vdW-DF-cx predicts that Sc₃Al₂InN₆ [No. 8] (remark: doubtful: it includes the strain energy of another functional's geometry) has an E_mix (ref. ScInN₂ and ScAlN₂, both Cm) of 66.86 meV/atom.